DFT results

revPBE gives chalcopyrite CdSnAs2 an enthalpy of formation of -0.12 eV atom⁻¹. Experimentally, it has a formation enthalpy of -60.7 kJ/mol.